Calculations on Pmmn Cu3Al(100) roughened by 0.5 monolayer of its own atoms on random lattice sites (mean of 2 samples, 92 Å² surface cell, with the a axis shorter than b) with PBEsol + Boltzmann transport (remark: the same calculation in r2SCAN missed its lab check on pure metals) yield a diffuse scattering fraction 1 - p (0 for specular scattering) of 0.687, a direction-averaged (ρ − ρ$_{bulk}$)·d per surface of a thick film of 11.09 μΩ cm nm, a (ρ − ρ$_{bulk}$)·d per surface of a thick film, current parallel to [001] of 10.39 μΩ cm nm and a (ρ − ρ$_{bulk}$)·d per surface of a thick film, current parallel to [010] of 11.79 μΩ cm nm.

With r2SCAN+rVV10, we obtain for the reaction O-H* + Ru(tmm)(CO)3 → O-Ru(CO)3(tmm·H)* (Ru(tmm)(CO)3 = tricarbonyl(trimethylenemethane)ruthenium) at a full inhibitor layer of trimethoxy(propyl)silane (bound by Si(nPr)(OMe)3 + H* → SiC5H13O2* + CH4O; 2.0 per nm²) on amorphous WO$_3$, OH coverage 4.1 nm⁻² (native WOx model) (A = 1.46 nm² per cell) (remark: not checked against measurements; a structure isn't fully relaxed; from a constrained structure, not a true saddle; one patch of a glass that a learned potential made; other bonds change too; the true top may be higher) a transition-state energy relative to the separated reactants of 0.87 eV, an activation barrier relative to the adsorbed state of 1.42 eV and a change in transition-state energy on inhibition, inhibited minus uninhibited, most favourable site on each surface of 0.65 eV.

Calculations on gaseous Mo(O2CH)2⁻ (sextet, rearranged, anion of: bis(formato)molybdenum) with ωB97X-D3(BJ) (remark: a ground state's spin is unsure) yield a zero point energy (ZPE) of 1.236 eV.

With B2GP-PLYP-D3(BJ)//ωB97X-D3(BJ), we obtain for the gas-phase dissociative ionization e⁻ + RuCl(CO)4 → Ru(CO)4 + Cl⁺ + 2 e⁻ (remark: not checked against measurements) a thermochemical reaction threshold ΔE(0 K) of 15.49 eV.

Calculations on the gas-phase dissociation Sn(nBu)Cl3 → SnCl3 + nBu with r2SCAN-D4//ωB97X-D3(BJ) (remark: not checked against measurements) yield a ΔE$_{diss}$(0 K) of 2.53 eV.

Calculations on gaseous C2F5CH=CH2 (name: 3,3,4,4,4-pentafluoro-1-butene) with ωB97X-D3(BJ) yield a zero point energy (ZPE) of 1.920 eV.

Calculations on the Si-N cleavage reaction in silicon nitride wet etching by aqueous HF$_2$⁻ (model cluster SiH(OH)$_2$-NHSiH$_3$) (1 M etchant, 3 more waters treated explicitly, associative channel) with DLPNO-CCSD(T)/CBS//B3LYP-D4 plus ωB97M-V/SMD solvation (remark: this method missed its lab check; the change with temperature is unreliable; ωB97M-V's Si-N barriers are far below those from measured etch rates) yield a log10 of the per-bond transition state theory rate in s⁻¹ at 80 °C in 1 M etchant of 1.4.

Calculations on charge-compensated Y/Ce co-doped polar orthorhombic Hf$_{0.5}$Zr$_{0.5}$O$_2$ (Pca2_1) with Y on 12.5% and Ce on 6.25% of cation sites and vacancies on 3.12% of O sites (fully relaxed, one Hf$_{13}$Zr$_{13}$Y$_4$Ce$_2$O$_{62}$ special quasirandom structure (SQS), single-domain, x_1 along the long axis and x_3 along P, with P referenced to fluorite) with r2SCAN (remark: not checked against measurements; the polar phase is strongly distorted; a more distorted form of the stress-free polar phase is lower; functionals disagree widely) yield a piezoelectric tensor component d$_{33}$ of -0.8 pm/V and an effective piezoelectric coefficient d33,f of a clamped film along c of -0.82 pm/V.

Calculations on the third transition state in the aqueous cleavage of the Si-O bond of Si(OSiH3)2F-OSiH3 (a cluster model of SiO2) by H3PO4 with H3O⁺ (3 further explicit waters, etchant at 1 mol/L, its parts already together, associative path; at this point: Si-O breaks) with B3LYP-D4/C-PCM yield a length of the Si–O bond to the leaving group of 2.231 Å and an unsigned wavenumber of the imaginary mode of 92 cm⁻¹.

With r2SCAN, we obtain for the H$_\text{i}$–H$_\text{i}$ complex in cadmium(II) telluride (global-minimum configuration found for each charge state) (remark: not checked against measurements) a lowest principal elastic dipole moment at charge 0 (positive sign: defect expands the lattice) of 1.2 eV, an intermediate eigenvalue of the elastic dipole tensor in charge state 0 (positive for lattice expansion) of 1.5 eV and a largest principal value of the elastic dipole tensor in charge state 0 (positive for lattice expansion) of 1.5 eV.

With r2SCAN ΔSCF, we obtain for an O atom (neighbours Ga at 1.98 Å (which has 5 O), In at 2.13 Å (5 O), Ga at 2.14 Å (6 O), In at 2.22 Å (6 O)) in amorphous ternary oxide containing indium and gallium in a mole ratio of 1 to 2 (quenched, defect-free, sample ID 2) (remark: not checked against measurements; a learned potential made the glass) an O 1s BE shift vs. mean O BE of the defect-free film of -0.03 eV.

With r2SCAN, we obtain for O vacancy with added H near the amorphous HfO$_2$/amorphous InGaZn$_4$O$_7$ interface (5.4 Å from interface 1 on the amorphous HfO$_2$ side) (remark: one site in one model; shallow levels aren't counted; the passivant doesn't stay bonded at the defect; the defect moves or rebonds away from this site) a charge state stable throughout the band gap of amorphous InGaZn$_4$O$_7$ of 3 e.

With LAK on r2SCAN geometries, we obtain for an O atom (bonded to 1 In and 2 Ga at 1.83 to 2.33 Å) in a-InGaZnO (In:Ga:Zn = 2:2:1) (quenched, defect-free, sample ID 2) (remark: such values missed their lab check; a learned potential made the glass) a ¹⁷O quadrupole coupling constant (C_Q) of -4.41 MHz.

Calculations on gaseous TiHF2 (name: difluorohydridotitanium) with ωB97X-D3(BJ) yield a Hirshfeld charge on Ti of 0.69 e, a Hirshfeld charge on H of -0.17 e, a q$_{Hirshfeld}$ per F atom of -0.26 e, a Hirshfeld ρ$_s$(Ti) of 1.00, a Hirshfeld ρ$_s$(H) of -0.01 and a Hirshfeld ρ$_s$ per F atom of 0.00.

Calculations on the reaction [C4H12NSi]* + Mo(cht)(CO)3 → [C4H12NSi]Mo(cht)(CO)2* + CO (Mo(cht)(CO)3 = tricarbonyl(cycloheptatriene)molybdenum) at a full inhibitor layer of bis(dimethylamino)dimethylsilane (bound by SiMe2(NMe2)2 + H* → SiC4H12N* + C2H7N; 2.1 per nm²) on amorphous SiO2 with 4.1 OH per nm² (1.45 nm² cell) with optB88-vdW//r2SCAN+rVV10 (remark: not checked against measurements; one patch of a glass that a learned potential made; the reference layer relaxed to a lower form; the slab has a lower form) yield a ΔE$_r$ for forming the adsorbed products from the non-interacting reactants of 0.45 eV and an overall reaction energy, separated reactants to separated products of 0.61 eV.

With r2SCAN, we obtain for interstitial Zn in MgO (space group Fm-3m) (charge +2) an isotropic on-site force constant of Zn of 23.9 eV/Å².

With r2SCAN-D4//ωB97X-D3(BJ), we obtain for the fragmentation of an isolated HfF$_4$(AsH$_3$) molecule into HfF$_4$⁻ and AsH$_3$ upon electron attachment (remark: not checked against measurements) a thermochemical reaction threshold ΔE(0 K) of -0.13 eV.

Calculations on a free-standing HfO$_2$ slab (parent phase: non-polar orthorhombic Pbcn, orientation: (111), cation layers: 5) (indexed with a = 4.9 Å, b = 5.7 Å, c = 5.2 Å, 2 × (O → NH) per 48 Å² on each surface) with r2SCAN+rVV10 (remark: the same calculation in HSE06 missed its lab check; it may have no barrier to the lower form; sensitive to the arrangement of H; only metastable; the k-mesh can miss a band edge) yield an ionisation potential from the bulk valence band maximum at the higher-vacuum-level face of 7.09 eV and a bulk-referenced ionization potential on the side with the lower vacuum level of 6.76 eV.

Calculations on an O vacancy (charge +1; the missing O was bonded to 3 In and 1 Zn; nearest metals In at 2.1 Å, In at 2.3 Å, Zn at 2.6 Å, In at 2.7 Å and Zn at 2.9 Å) in a-InGaZnO (In:Ga:Zn = 3:1:1) with LAK on r2SCAN geometries (remark: not checked against measurements; a learned potential made the glass; it may ionize in a larger cell; this form is never the stable one in HSE06) yield a root-mean-square width of the entire electron spin resonance spectrum arising from indium, gallium and hydrogen hyperfine interactions of 184.1 mT, a standard deviation of the full EPR spectrum due to In, Ga and H hyperfine splittings excluding the largest-contributing nucleus of 110.8 mT and a spin participation ratio (as a fraction of a cell of about 170 atoms) of 0.134.

With optB86b-vdW on r2SCAN geometries, we obtain for Al$_\text{C}$ in cubic niobium(IV) carbide (space group Fm-3m, no. 225) (remark: not checked against measurements) a heat of solution of aluminum (references: bulk Al, diamond-phase carbon) of 4.52 eV.

With r2SCAN+rVV10//rev-vdW-DF2, we obtain for Ta(CH$_2$)* dissociation to Ta* + CH$_2$* over Si-terminated TaSi$_2$(10-12) (remark: the same calculation in rev-vdW-DF2 missed its lab check; the barrier may be too low, as DFT didn't follow the whole path) a reaction barrier measured from the adsorbed reactant of 1.15 eV.

With r2SCAN, we obtain for a freestanding 0.67-nm-thick (110)-oriented thin film of cubic molybdenum (space group Im-3m, no. 229) (3 atomic layers thick, top surface covered by an ordered hydrogen overlayer at 7.1 atoms nm⁻²) (remark: this method missed its lab check on elements' work functions) a WF (avg. of top and bottom faces) of 4.65 eV.

With rev-vdW-DF2//PBE0-D3(BJ), we obtain for the gas-phase reaction CH3CH2I → C2H4 + HI (remark: not checked against measurements) a molar reaction enthalpy at 298 K of 90.1 kJ/mol.

With unimolecular rate theory on CCSD(T)//PBE0-D3(BJ), we obtain for gaseous CH3CHCHN(CH3)CH3 (10 Pa in 100 Pa of N2) (remark: the same calculation in ωB97M-V missed its lab check on main-group rates; faster routes may be missing) a log k upper limit (base 10, k in s⁻¹) for total one-step unimolecular decomposition at 100 °C of -19.4, a log k upper limit (base 10, k in s⁻¹) for total one-step unimolecular decomposition at 200 °C of -11.3, a log k upper limit (base 10, k in s⁻¹) for total one-step unimolecular decomposition at 300 °C of -6.1, a log k upper limit (base 10, k in s⁻¹) for total one-step unimolecular decomposition at 400 °C of -2.4 and a temperature at which the upper bound on the total single-step unimolecular decomposition rate constant reaches 0.01 s⁻¹ of 410 °C.